Simulation summary

[SevenNet-l3i5 (machine-learned potential)] WAu (space group Pm-3m) (remark: doubtful: the cell and its end members may not have kept one structure): mixing energy relative to W and Au in the Im-3m structure = 648.2 meV per atom
[WC] cubic W3Au5 (space group Im-3m) (remark: doubtful: it includes the strain energy of another functional's geometry): mixing energy relative to W and Au in the Im-3m structure = 684.1 meV per atom
[DFT-PBE] WAu7 (space group Im-3m) (remark: doubtful: the cell and its end members may not have kept one structure): mixing energy relative to W and Au in the Im-3m structure = 382.6 meV per atom